Simulation summary

Q: What does PBEsol give for the (0001) surface plane of Ca3Sn (P6_3/m) (thickness t = 11.0 Å)?
A: The γ_surf is 0.72 J m-2.

Q: What does EAM (force field) give for the (110) surface plane of Mo8Ti (I4/mmm) (thickness t = 13.3 Å)?
A: The γ_surf is 2.21 J m-2.

Q: What does N12 give for the (100) surface plane of ordered LaP0.8As0.2 (Immm) (thickness t = 8.5 Å) (remark: doubtful: it includes the strain energy of another functional's geometry)?
A: The γ_surf is 1.08 J m-2.

Q: What does PBEsol give for the (100) surface plane of Cu2GdGe2 (I4/mmm) (thickness t = 4.0 Å)?
A: The γ_surf is 1.47 J m-2.

Q: What does r²SCAN+rVV10 give for the (010) surface plane of MgNi2Zr (Amm2) (thickness t = 5.0 Å)?
A: The γ_surf is 1.94 J m-2.

Task: estimate the r²SCAN+SOC result for the (100) surface plane of AuS2Tl (P4/mbm) (thickness t = 7.4 Å).
Answer: γ_surf 0.16 J m-2

Q: What does HSE06 give for the (010) surface plane of Cs2H5N (Cm) (thickness t = 8.8 Å)?
A: The γ_surf is 0.11 J m-2.

Q: What does PET-OMat-S (machine-learned potential) give for the (100) surface plane of AuCl6CuRb2 (I4/mmm) (thickness t = 7.0 Å)?
A: The γ_surf is 0.09 J m-2.

Task: estimate the r2SCAN result for the (010) surface plane of Ge3Se4 (C2/m) (thickness t = 9.3 Å).
Answer: γ_surf 0.30 J m-2

Q: What does r²SCAN+rVV10 give for the (10-10) surface plane of Cd3S2Te (P6_3mc) (thickness t = 11.1 Å)?
A: The γ_surf is 0.37 J m-2.

Q: What does PBEsol give for the (010) surface plane of ordered In0.5Al0.5Se (Cc) (thickness t = 4.3 Å)?
A: The γ_surf is 0.40 J m-2.

Q: What does r²SCAN+SOC give for the (110) surface plane of MoPt4 (I4/mmm) (thickness t = 3.9 Å)?
A: The γ_surf is 2.32 J m-2.

Task: estimate the rSCAN result for the (100) surface of Zn3SSeTe (Imm2) (8.1 Å film) (remark: doubtful: it includes the strain energy of another functional's geometry).
Answer: γ_surf 0.36 J m-2

Task: estimate the MACE-MPA-0 (machine-learned potential) result for the (101) surface plane of Ga3Ti5 (I4/mcm) (thickness t = 11.1 Å).
Answer: γ_surf 1.71 J m-2

Task: estimate the WC result for the (110) surface plane of AgTa8 (I4/mmm) (thickness t = 13.6 Å) (remark: doubtful: it includes the strain energy of another functional's geometry).
Answer: γ_surf 3.08 J m-2

Task: estimate the r2SCAN result for the (110) surface plane of Br6Tl2Zr (C2/m) (thickness t = 11.9 Å) (remark: doubtful: the cells may differ in a second way, such as a distortion that only some of them made, so their differences needn't come from the stated change).
Answer: γ_surf 0.05 J m-2

Q: What does HSE12 give for the (100) surface plane of Cu8Si (I4/mmm) (thickness t = 11.3 Å) (remark: doubtful: it includes the strain energy of another functional's geometry)?
A: The γ_surf is 1.46 J m-2.

Task: estimate the LDA result for the (11-20) surface of ScAuIn (P-6m2) (7.0 Å film) (remark: doubtful: it includes the strain energy of another functional's geometry).
Answer: γ_surf 1.53 J m-2

Task: estimate the HSE06 result for the (110) surface of ScAuAg (I4mm) (5.0 Å film) (remark: doubtful: it includes the strain energy of another functional's geometry).
Answer: γ_surf 1.15 J m-2

Task: estimate the SG4 result for the (101) surface plane of Al5Ni4Rh (P4/mmm) (thickness t = 8.5 Å) (remark: doubtful: it includes the strain energy of another functional's geometry).
Answer: γ_surf 2.57 J m-2

Task: estimate the SevenNet-l3i5 (machine-learned potential) result for the (001) surface plane of GeScTb (I4/mmm) (thickness t = 7.7 Å).
Answer: γ_surf 0.52 J m-2

Q: What does r²SCAN+SOC give for the (100) surface plane of Ag2Al6Ga (C2/m) (thickness t = 16.9 Å)?
A: The γ_surf is 1.03 J m-2.

Q: What does vdW-DF2 give for the (100) surface of Pd2Cu2InSn (I4mm) (7.5 Å film) (remark: doubtful: it includes the strain energy of another functional's geometry)?
A: The γ_surf is 0.67 J m-2.

Task: estimate the HSE06 result for the (11-20) surface plane of CN3Nb2Zr2 (R3m) (thickness t = 4.8 Å) (remark: doubtful: it includes the strain energy of another functional's geometry).
Answer: γ_surf 2.82 J m-2

Task: estimate the HSEsol result for the (10-10) surface plane of GaMgPd (P-62m) (thickness t = 21.3 Å) (remark: doubtful: it includes the strain energy of another functional's geometry).
Answer: γ_surf 1.20 J m-2

Task: estimate the LDA result for the (11-20) surface of SrCaAu2Zn2 (P-3m1) (9.0 Å film) (remark: doubtful: it includes the strain energy of another functional's geometry).
Answer: γ_surf 1.19 J m-2

Q: What does vdW-DF3-opt2 give for the (110) surface plane of SScSe (C2/m) (thickness t = 14.5 Å) (remark: doubtful: it includes the strain energy of another functional's geometry)?
A: The γ_surf is 0.89 J m-2.

Task: estimate the BEEF-vdW result for the (010) surface of Pt5Cu (Cmmm) (5.8 Å film).
Answer: γ_surf 1.74 J m-2

Q: What does r2SCAN give for the (110) surface plane of Ir2ZnZr (Fm-3m) (thickness t = 8.9 Å)?
A: The γ_surf is 2.07 J m-2.

Q: What does PBEsol give for the (100) surface plane of CuGe2P3 (Imm2) (thickness t = 7.6 Å)?
A: The γ_surf is 0.86 J m-2.

Task: estimate the AM05 result for the (100) surface of Cu3Al5 (C2/m) (4.6 Å film) (remark: doubtful: it includes the strain energy of another functional's geometry).
Answer: γ_surf 1.46 J m-2

Q: What does r2SCAN give for the (110) surface plane of Mn4Ti5W (P4/mmm) (thickness t = 6.3 Å) (remark: doubtful)?
A: The γ_surf is 1.87 J m-2.